{"formula": "SrMn2P2", "sg": "P-3m1", "xc": "HISS", "remark": "doubtful: it relaxed to a cell whose proportions differ from the given one's by over 8%", "lowest Γ-point phonon frequency excluding acoustic modes (imaginary reported as negative) [cm^-1]": 116.1}
{"formula": "YInS3", "sg": "Cmc21", "case": "on the lattice of ScInS3", "xc": "rVV10", "lowest Γ-point phonon frequency excluding acoustic modes (imaginary reported as negative) [cm^-1]": 34.63}
{"formula": "K2CdGeSe4", "sg": "I-42m", "xc": "PET-OMat-S (machine-learned potential)", "lowest Γ-point phonon frequency excluding acoustic modes (imaginary reported as negative) [cm^-1]": 57.00}
{"formula": "TaCo2B2", "sg": "I4/mmm", "case": "-0.75% biaxial strain parallel to (110)", "xc": "PBEsol", "lowest Γ-point phonon frequency excluding acoustic modes (imaginary reported as negative) [cm^-1]": 161.2}
{"formula": "TlSe-type InGaTe2", "sg": "I4/mcm", "xc": "PET-OMAD-S (machine-learned potential)", "lowest Γ-point phonon frequency excluding acoustic modes (imaginary reported as negative) [cm^-1]": -25.97}
{"formula": "GaBAs2", "sg": "P3m1", "case": "+2.4% biaxial strain parallel to (0001)", "xc": "r2SCAN", "lowest Γ-point phonon frequency excluding acoustic modes (imaginary reported as negative) [cm^-1]": 82.35}
{"formula": "Li4AgCl5", "sg": "R-3m", "xc": "r2SCAN", "lowest Γ-point phonon frequency excluding acoustic modes (imaginary reported as negative) [cm^-1]": 47.93, "average high-frequency dielectric constant": 3.104, "directionally averaged long-wavelength refractive index": 1.762, "optical birefringence (extraordinary minus ordinary)": 0.000}
{"formula": "KPN2", "sg": "Fd-3m", "case": "in the RbPN2 lattice", "xc": "PBEsol", "lowest Γ-point phonon frequency excluding acoustic modes (imaginary reported as negative) [cm^-1]": -222.7}
{"formula": "D022 TaNi3", "sg": "I4/mmm", "case": "-1.2% biaxial strain in the (100) plane", "xc": "EAM (force field)", "lowest Γ-point phonon frequency excluding acoustic modes (imaginary reported as negative) [cm^-1]": 177.1}
{"formula": "MgHg2Cl6", "sg": "C2/m", "xc": "PET-OMat-S+D3(BJ) (machine-learned potential)", "lowest Γ-point phonon frequency excluding acoustic modes (imaginary reported as negative) [cm^-1]": 22.49}
{"formula": "Sr2RhAg", "sg": "P4/mmm", "xc": "HSE06", "lowest Γ-point phonon frequency excluding acoustic modes (imaginary reported as negative) [cm^-1]": 68.66}
{"formula": "LaPtZnAl2", "sg": "I4mm", "xc": "HSE06", "lowest Γ-point phonon frequency excluding acoustic modes (imaginary reported as negative) [cm^-1]": 75.08}
{"formula": "BaNi", "sg": "P63/mmc", "xc": "HSE03", "lowest Γ-point phonon frequency excluding acoustic modes (imaginary reported as negative) [cm^-1]": 52.97}
{"formula": "VS2", "sg": "P63mc", "xc": "r2SCAN+D3(BJ)", "remark": "not the ground state; doubtful", "lowest Γ-point phonon frequency excluding acoustic modes (imaginary reported as negative) [cm^-1]": 32.81}
{"formula": "ordered SnS0.2Se0.4Te0.4", "sg": "R3m", "case": "in the Ge5SSe2Te2 lattice", "xc": "r2SCAN", "lowest Γ-point phonon frequency excluding acoustic modes (imaginary reported as negative) [cm^-1]": 47.35}
{"formula": "ordered PtSi0.5Ge1.5", "sg": "P3m1", "xc": "PBEsol", "lowest Γ-point phonon frequency excluding acoustic modes (imaginary reported as negative) [cm^-1]": 13.38}
{"formula": "Mo2Sn3Ge", "sg": "Fmm2", "xc": "PBEsol", "lowest Γ-point phonon frequency excluding acoustic modes (imaginary reported as negative) [cm^-1]": 106.3}
{"formula": "CdZn6O7", "sg": "R3m", "xc": "MACE-MPA-0 (machine-learned potential)", "lowest Γ-point phonon frequency excluding acoustic modes (imaginary reported as negative) [cm^-1]": 33.92}
{"formula": "Mg2Cu3Ge", "sg": "R-3m", "xc": "PBEsol", "lowest Γ-point phonon frequency excluding acoustic modes (imaginary reported as negative) [cm^-1]": 97.52, "ab-plane electron-phonon resistivity at 300 K [uOhm cm]": 8.557, "e-ph resistivity at 300 K (I ∥ c) [uOhm cm]": 7.430, "e-ph coupling constant": 0.267, "300 K electron mean free path [nm]": 16.09}
{"formula": "AuAsO2", "sg": "P21/m", "case": "+1.6% biaxial strain parallel to (001)", "xc": "PBEsol", "remark": "doubtful", "lowest Γ-point phonon frequency excluding acoustic modes (imaginary reported as negative) [cm^-1]": 17.31}
{"formula": "Pd2Mg3", "sg": "P-3m1", "xc": "HSE06", "lowest Γ-point phonon frequency excluding acoustic modes (imaginary reported as negative) [cm^-1]": 110.1}
{"formula": "ScMoN3", "sg": "Ama2", "case": "(100)-plane biaxial strain: +4.5%, cell clamped out of plane", "xc": "PBEsol", "lowest Γ-point phonon frequency excluding acoustic modes (imaginary reported as negative) [cm^-1]": -135.7}
{"formula": "Nb2Cu3", "sg": "Immm", "xc": "PBEsol", "lowest Γ-point phonon frequency excluding acoustic modes (imaginary reported as negative) [cm^-1]": 61.79}
{"formula": "LaPdGa2Si", "sg": "Imm2", "xc": "PBEsol", "lowest Γ-point phonon frequency excluding acoustic modes (imaginary reported as negative) [cm^-1]": 48.29}